We ran r2SCAN+U on Li8 Mn3 O15 Si4 in #8 (remark: the magnetic order is undecided) and found that its maximum on-site magnetic moment is 3.90 μ_B, its net magnetization is 0.18 T and its energy by which FM order is favored over the best competing order is -173.9 meV per magnetic atom. We ran r2SCAN on CeBi3Ir4O14 in R-3m and found that its magnetization M is 0.00 μ_B/atom. When As4Te4ICl3 in R3m is calculated with r2SCAN+rVV10, the ρ_calc is 5.02 g/cc, the energy relative to the most stable decomposition products is 12 meV atom⁻¹ and the cohesive energy is 2.63 eV per atom. We ran r2SCAN on Al2TiO5 in C2/c and found that its mean atomic volume is 9.2 Å^3/atom. We ran r2SCAN on PdCuC in P1 and found that its formation enthalpy is -0.04 eV per atom. When B6 Co3 Ni20 in #225 is calculated with r2SCAN, the modulus of rigidity (G) is 98 GPa and the Young modulus is 259 GPa. We ran r2SCAN+U on post-perovskite Fe2O3 and found that its magnetization M is 0.00 μ_B/atom. Measurements on Fe2O3 (γ, Fd-3m) find a saturation moment per atom of 0.48 μB (per Fe8/3O4 formula unit). When Ge1 O1 S4 V3 in #2 is calculated with r2SCAN+rVV10, the magnetization M is 0.17 μ_B/atom. We ran r2SCAN on Ca2 Fe1 Nb1 O6 in #14 and found that its magnetization M is 0.00 μ_B/atom. When Hf1 O3 V1 in #148 is calculated with r2SCAN+U, the formation enthalpy is -3.13 eV per atom. When Hf2 O5 Sn1 in #14 is calculated with r2SCAN+rVV10, the ρ_calc is 8.53 g/cc, the energy relative to the most stable decomposition products is 36 meV atom⁻¹ and the cohesive energy is 7.11 eV per atom. When a (301) slab of Os1 Pa1 Y1 in #62 is calculated with r2SCAN, the workfunction is 3.30 eV. When Be1 C1 Co2 Mo3 in #227 is calculated with r2SCAN, the magnetization M is 0.00 μ_B/atom. When Ni1 S5 Zn3 in #31 is calculated with r2SCAN+rVV10, the formation enthalpy is -0.75 eV per atom. We ran r2SCAN on Al11 Fe1 Mn3 in #1 and found that its maximum on-site magnetic moment is 2.39 μ_B, its net magnetization is 0.18 T and its absolute spin polarisation at the Fermi level is 8 %. When Cu1 Mn3 in #221 is calculated with r2SCAN, the magnetization M is 0.00 μ_B/atom. We ran r2SCAN on Cu2 O6 Ru1 W1 in #2 and found that its mean atomic volume is 12.1 Å^3/atom. When La1 Lu1 Te3 in #62 is calculated with r2SCAN+rVV10, the mean atomic volume is 32.8 Å^3/atom. When Mn1 N3 Nb2 in #182 is calculated with r2SCAN, the mean atomic volume is 10.5 Å^3/atom. When Pd2 Sn1 Tl2 in #164 (spin-unpolarized) is calculated with r2SCAN+rVV10, the mean atomic volume is 21.3 Å^3/atom. When Hf1 Na2 S3 in #12 (ion: Na, by: vacancy, directions: 1) is calculated with HSE06 (on a learned potential's structures, which DFT didn't relax again where its forces were small, with any size correction from that potential's own relaxations, and in HSE06's lattice), the Na vacancy migration barrier along the lowest-energy path (HSE06) is 0.72 eV. We ran r2SCAN+rVV10 on Ag2 Ge2 Ru1 S5 in #1 and found that its magnetization M is 0.00 μ_B/atom. When W2N3 in Cm is calculated with r2SCAN, the modulus of rigidity (G) is 197 GPa and the Young modulus is 481 GPa. When Ca2 S4 Sn1 in #65 is calculated with r2SCAN+rVV10, the ρ_calc is 3.12 g/cc, the energy relative to the most stable decomposition products is 31 meV atom⁻¹ and the cohesive energy is 4.50 eV per atom. As measured, Ca2 S4 Sn1 (orthorhombic, Pnma) has a density of 2.9256 g/cm³ (calculated from X-ray cell). We ran r2SCAN+rVV10 on As1 K1 Mn1 in #129 and found that its bulk modulus is 33 GPa. When Ga1 Se2 Tl1 in #140 is calculated with r2SCAN+rVV10, the magnetization M is 0.00 μ_B/atom. We ran r2SCAN on Na1 S2 Sm1 in #166 and found that its modulus of rigidity (G) is 31 GPa and its Young modulus is 76 GPa. When S1 Te2 Y2 in #59 is calculated with r2SCAN+rVV10, the ρ_calc is 4.83 g/cc, the energy relative to the most stable decomposition products is 23 meV atom⁻¹ and the cohesive energy is 5.26 eV per atom. When Al3 O5 Zn1 in #11 is calculated with r2SCAN, the mean atomic volume is 10.9 Å^3/atom. We ran r2SCAN on Br2 Ca10 Cl2 Cs5 F21 in #5 and found that its bulk modulus is 49 GPa. When In1 S4 Ta1 in #10 is calculated with r2SCAN+rVV10, the formation enthalpy is -0.87 eV per atom. We ran r2SCAN+U on Cr1 Ge1 Mo1 O6 in #113 and found that its magnetization M is 0.00 μ_B/atom.